First-principles data

Within DFT-r2SCAN, an In atom (bonded to 6 O; 3.74 Å from the defect) at an O vacancy holding one H (charge +1; as H on metal; the missing O was bonded to 3 In; nearest metals In at 2.0 Å, In at 2.3 Å, In at 2.3 Å, Zn at 3.0 Å and In at 3.4 Å) in amorphous oxide of In and Zn in the atomic ratio 5:1 (remark: not checked against measurements; a learned potential made the glass; without the cell's charged background, about 0.2 eV higher per unit of positive charge; with the core hole its sign may differ) is found to have an initial-state contribution to the In 1s binding energy shift from the average over In atoms in the defect-free film of -0.27 eV and an initial-state chemical shift of the In 1s XPS binding energy from the same atom's defect-free value of 0.11 eV. A Cu_i-Mg_Si pair in α-quartz silicon dioxide (P3_221) (charge -1, atom: O with 1 Si at 1.58 Å, 1 Mg at 1.95 Å and 1 Cu at 1.98 Å, 2.0 Å from the defect) was studied in HSE06 ΔSCF on r²SCAN geometries (remark: such values missed their lab check), where its ΔEB(O 1s) relative to the perfect crystal equals -2.54 eV. Within HSE06 at r²SCAN's lattice, a Sn_Ga-O_N pair in alpha-gallium(III) nitride (charge 0, Cs symmetry, local vibrational mode: the only one, in a phonon gap) (remark: its lab check passed, but had no case like this) is found to have a harmonic vibrational frequency of 357 cm⁻¹. Within DFT-r2SCAN, substitutional zirconium on an tantalum site in a-Ta50N32O18 (mean value over the sites sampled) (remark: not checked against measurements; a learned potential made the glass) is found to have an E_sub with μ_Zr and μ_Ta set to the bulk elements of -0.71 eV. an extra Rh atom in amorphous Si4O5N2 (charge -1, Fermi level at mid-gap, mean over cells' lowest sites) was studied in PBEsol on r²SCAN geometries (remark: not checked against measurements; a learned potential made the glass), where its incorporation energy with respect to bulk Rh equals 2.39 eV and its E_sol vs. isolated Rh atom equals -4.29 eV. Within LAK on r²SCAN geometries, a Ga atom (bonded to 4 O; 3.07 Å from the defect) at interstitial H (charge +1; as a hydroxyl; nearest metals Ga at 2.4 Å, In at 2.8 Å, Ga at 2.8 Å, In at 3.0 Å and Ga at 3.1 Å) in amorphous In-Ga oxide (In:Ga = 1:2) (remark: such values missed their lab check; a learned potential made the glass) is found to have a nuclear quadrupole coupling constant C_Q of ⁷¹Ga of -11.3 MHz. A N_Si-Ge_Si pair in c-silicon (μ_tot(q = 0) = 1 μB, μ_tot(q = -1) = 0 μB) was studied in DD-r²SCAN (remark: such values missed their lab check), where its relaxation energy in charge state 0, from the equilibrium geometry of charge state -1 equals 0.30 eV, its Huang–Rhys factor on the q = 0 potential energy surface, starting from the q = -1 structure equals 17, its effective harmonic phonon energy of the q = 0 potential energy curve in the 0/-1 configuration coordinate diagram equals 18 meV, its relaxation energy in charge state -1, from the equilibrium geometry of charge state 0 equals 0.21 eV, its Huang–Rhys factor on the q = -1 potential energy surface, starting from the q = 0 structure equals 13 and its effective harmonic phonon energy of the q = -1 potential energy curve in the 0/-1 configuration coordinate diagram equals 17 meV. An O atom (bonded to 1 Mg at 2.09 Å, 2 Zr at 2.12 to 2.22 Å and 1 Hf at 2.12 Å; bonded to the added Mg; 3.8 Å into the orthorhombic Hf0.5Zr0.5O2 from the electrode's outer plane that the polarization points towards) at Mg on Hf's site (3.0 Å into the orthorhombic Hf0.5Zr0.5O2 from the electrode's outer plane that the polarization points towards) in a stack of orthorhombic Hf0.5Zr0.5O2 between TiN(111) electrodes with 5.6 more O per nm² was studied in r²SCAN ΔSCF (remark: atoms' shifts narrowly missed their lab check; one small model of the interface; the oxide has a head-to-head domain wall; the oxide's binding energies are probably too high), where its O 1s BE (vs. EF, calibrated to one measured line) equals 531.70 eV. A Ga atom (bonded to 5 O; 3.21 Å from the defect) at an O vacancy (charge +2; the missing O was bonded to 2 Ga and 1 Zn; nearest metals Zn at 2.1 Å, Ga at 2.4 Å, Ga at 2.6 Å, Ga at 2.9 Å and Ga at 3.2 Å) in amorphous oxide of Ga and Zn in the atomic ratio 5:1 was studied in DFT-r2SCAN (remark: not checked against measurements; a learned potential made the glass; without the cell's charged background, about 0.2 eV higher per unit of positive charge; with the core hole its sign may differ), where its initial-state contribution to the Ga 1s binding energy shift from the average over Ga atoms in the defect-free film equals -0.26 eV and its initial-state chemical shift of the Ga 1s XPS binding energy from the same atom's defect-free value equals 0.04 eV. A free-standing 1.18 nm diameter [2-1-10] nanowire of Pt2Al3 (P-3m1) (29 atoms per repeat, as Al17Pt12, 300 K, current along the wire) was studied in PBEsol on rescaled r²SCAN geometries (remark: not checked against measurements; partly reconstructed from the ideal cut), where its ballistic Landauer conductance at μ − EF = -0.2 eV equals 6.72 G₀, its ballistic Landauer conductance at μ − EF = -0.1 eV equals 6.09 G₀, its ballistic Landauer conductance at μ − EF = +0.1 eV equals 5.56 G₀ and its ballistic Landauer conductance at μ − EF = +0.2 eV equals 5.55 G₀. The band of the Si-O stretch of O bonded to Ga and Si (one mode per cell) at the reacting site after the step O-H* + Si(OEt)4 → O-Si(OEt)3* + EtOH on InGaZnO4 (amorphous, surface OH: 6.9 nm⁻²) (computational cell 1.2 nm² in area) was studied in DFT-PBEsol (remark: such values missed their lab check in r2SCAN+rVV10; one small patch, and a learned potential made the glass; the product may have lower forms), where its harmonic frequency equals 1008 cm⁻¹. Within PBE0-D3(BJ) on r²SCAN+rVV10 geometries, the reaction Si-CH3 + CH3OH → Si-OCH3 + CH4 of one molecule with one Si-CH3 bond in amorphous hydrogenated silicon carbide (a-SiC:H) containing 42 at.% hydrogen (Si40C44H60 model) (one 1.87 Å Si–C bond chosen for a low transition state, attacked Si bonded to 1 H and 3 C, leaving C bonded to 3 H and 1 Si at 107°, 112° and 114° to the bond) (remark: the same calculation in r2SCAN+rVV10 missed its lab check on reaction energies; the glass is a bond-switching model) is found to have an overall reaction energy from the separated molecule and glass to the reacted glass and gaseous by-product (negative if exothermic) of -1.10 eV. An O atom (neighbours Ga at 1.84 Å (which has 4 O), In at 2.02 Å (4 O), In at 2.32 Å (6 O)) in amorphous oxide with a metal composition of In:Ga:Zn = 1:2:1 (defect-free, melt-quenched sample 6, broadened by 1 eV, energy scale aligned to the experimental peak of ZnO) was studied in LAK with a full core hole on r²SCAN geometries (remark: such values missed their lab check; a learned potential made the glass), where its rising-edge energy at 0.25 Mb in the O K-edge absorption spectrum equals 531.48 eV, its center of gravity of the O K-edge absorption from 528 to 548 eV equals 538.48 eV, its X-ray absorption peak energy Ep (O K edge, 1st of 4 peaks) equals 532.9 eV, its O K-edge absorption peak energy (2nd of 4 peaks) equals 535.6 eV, its energy position of peak 3 of 4 in the O K-edge absorption spectrum equals 537.5 eV and its position of the 4th of 4 absorption peaks at the O K edge equals 540.9 eV. Within r²SCAN+rVV10, a Ti atom (in Cl3Ti; bonded to 3 Cl, and to 4 Al of the surface) of the adsorbed product of the step TiCl4 → TiCl3* + Cl* on clean (111) surface of aluminum (adsorbed at a surface density of 0.91 × 10¹⁴ per cm²) (remark: the product may have lower forms) is found to have a smallest bond length d(Ti–Cl) of 2.25 angstrom, a largest bonded Ti–Cl distance of 2.34 angstrom, a distance from Ti to the nearest surface Al atom of 2.60 angstrom, a d_max(Ti–Al_surf) of 3.09 angstrom and a vertical distance above the highest heavy atom of the adsorbate-free surface of 2.2 angstrom. one F atom on free-standing monolayer h-BN with a single N vacancy (the relaxed defect's two sides differ, and one is called the upper, where it lands from below) was studied in HSE06-D3(BJ) on r²SCAN+rVV10 geometries, where its calculated Γ-point band gap (71-atom sheet supercell) equals 4.98 eV. Within r²SCAN molecular dynamics, a lattice B atom given an initial recoil energy in boron nitride (BN) (hexagonal BN structure, atom with 3 N neighbours, 192 atoms at 0 K, lattice from r2SCAN+rVV10, recoil direction [0.37 -1 0.63 0.62] (58° from a bond), passing 0.6 Å from the N atom 4.1 Å along the path, one run with a 39.1 eV recoil) is found to have a ΔE_pot at 257.9 fs (relative to the pristine crystal) of 22.10 eV.